Calculations on Y3CuGeS7 [P63] with r2SCAN + SOC yield a undoped Seebeck coefficient with scattering by density of states (900 K) of -768 μV/K.
Calculations on AsRuV [F-43m] with HSE06 + SOC yield a undoped Seebeck coefficient with scattering by density of states (600 K) of -32 μV/K and a undoped Seebeck coefficient with scattering by density of states (900 K) of 54 μV/K.
Calculations on Ge2S5Sb2 [P-3m1] with r2SCAN + SOC (remark: The undoped crystal's own electrons and holes change the coefficient by 10 μV/K or more up to 10²⁰ per cm³ at 300 K, up to 10²⁰ at 600 K and up to 10²¹ at 900 K, and the second set's often at heavier doping and lower temperature too. Those values, of which some even have their sign reversed, hang on the overlap, and on giving electrons and holes the same relaxation time. r2SCAN can close a real gap. HSE06 gives these bands a gap of 0.07 eV) yield a undoped Seebeck coefficient with scattering by density of states (300 K) of -5 μV/K.
Calculations on Sr3Ag2Sc2O5S2 [I4/mmm] with r2SCAN + SOC yield a undoped Seebeck coefficient with scattering by density of states (900 K) of -972 μV/K.